Computed values

Crystal	Symmetry	Case	Functional	Density of states within about 0.4 eV of the Fermi energy [states/eV per atom]
OsO2	P42/mnm	P(O), 1/16 substitution	vdW-DF-C09	0.529